DFT results

In₂Al₂P₃As (112̄0) surface (P3m1), film 6.1 angstroms in thickness
functional: DFT (r2SCAN)
surface energy: 0.77 J/m2

Ba₂GeNAs (010) surface (P2₁/m), film 4.2 angstroms in thickness
functional: r2SCAN+SOC
remark: doubtful: it includes the strain energy of another functional's geometry
surface energy: 0.39 J/m2

LaTaN₂O (Pmc2₁), neutral V_N center (5-fold site), 40-atom simulation cell, with respect to the elemental phases
functional: PET-OMat-S (machine-learned potential)
defect formation energy: 3.57 eV

Y3Au5 (P-62m)
functional: r2SCAN+SOC
remark: doubtful: it includes the strain energy of another functional's geometry
energy of formation: -0.92 eV/atom

InAl₃P₄ (P4̄m2), Hg_Al center (site 1 of 2), on 1 of 12 sublattice sites
functional: hybrid DFT (HSE06)
substitution energy: 2.78 eV

NaPSe₃ (P1̄), neutral V_Na center, 30-atom simulation cell, with respect to the elemental phases
functional: DFT (r2SCAN)
remark: doubtful: it includes the strain energy of another functional's geometry
defect formation energy: 3.15 eV

VW₃Cr₄ (110) surface (P4/mmm), film 10.5 angstroms in thickness
functional: r2SCAN+rVV10
density of states within about 0.2 eV of the Fermi level: 0.799 states/eV per atom

NiAu2Zn (P4mm), (110) surface, 6.0 Å film
functional: SG4
remark: doubtful: it includes the strain energy of another functional's geometry
surface energy: 1.43 J/m2